{"compound": "hexagonal LaInGa", "space_group": "P63/mmc, #194", "method": "DFT-PBEsol", "calculated density [g cm⁻³]": 7.220, "average nearest-neighbor distance [angstrom]": 2.923, "lattice parameter along the a axis [angstrom]": 4.703, "lattice parameter c [angstrom]": 7.768, "In-site bond length averaged over the 3 nearest neighbours [angstrom]": 2.715}
{"compound": "zinc-blende SiGe", "space_group": "F-43m, #216", "system": "uniaxial strain ∥ [001]: -1.2%", "method": "hybrid DFT (HSE06)", "computed bandgap [eV]": 0.91, "lab value": "Si0.5Ge0.5 (alloy, amorphous): optical gap 1.45 eV (film, hydrogenated a-Si,Ge:H, about 50 at.% Ge, glow discharge, Tauc plot)"}
{"compound": "monoclinic Hf3Ti2S5Se5", "space_group": "Cm, #8", "system": "(010) biaxial strain, ε = -3%", "method": "rVV10", "mean density of states in a window of roughly ±0.4 eV centred on E_F [states/eV per atom]": 0.268, "E_strained − E_unstrained [meV per atom]": 12.39, "mean in-plane stress (negative in compression) [GPa]": -3.005}
{"compound": "orthorhombic Ti2CuAl", "space_group": "Pmmm, #47", "system": "external pressure of 8 GPa", "method": "DFT-PBEsol", "computed bandgap [eV]": 0.00}
{"compound": "cubic Cs2ScAgF6", "space_group": "Fm-3m, #225", "method": "DFT (r2SCAN)", "electron effective mass [m_0]": 0.60}
{"compound": "trigonal Sr3Mg2Ag2Bi4", "space_group": "P-3m1, #164", "system": "(0001) biaxial strain, ε = -1.2%", "method": "DFT (r2SCAN)", "E_strained − E_unstrained [meV per atom]": 3.288, "mean in-plane stress (negative in compression) [GPa]": -1.394}
{"compound": "tetragonal MgPd5Al4", "space_group": "P4/mmm, #123", "method": "SevenNet-0 (machine-learned potential)", "V/N [Å³ per atom]": 15.0}
{"compound": "monoclinic Ca3In2Ge4", "space_group": "C2/m, #12", "method": "DFT (r2SCAN)", "formation enthalpy [eV atom⁻¹]": -0.50}
{"compound": "monoclinic CuZnP2O7", "space_group": "C2/c, #15", "method": "DFT-PBEsol", "magnetic moment [μB/atom]": 0.09}
{"compound": "tetragonal Sr2PtAuGa12", "space_group": "I4/mmm, #139", "system": "(100) biaxial strain, ε = +1%", "method": "PET-OMat-S (machine-learned potential)", "V/N [Å³ per atom]": 20.9}
{"compound": "KNaMnH6", "space_group": "P42/mmc", "method": "HSE06+SOC", "magnetic moment [μB/atom]": 0.33}
{"compound": "hexagonal SrCd3Al2", "space_group": "P6/mmm, #191", "method": "hybrid DFT (HSE06)", "computed bandgap [eV]": 0.00}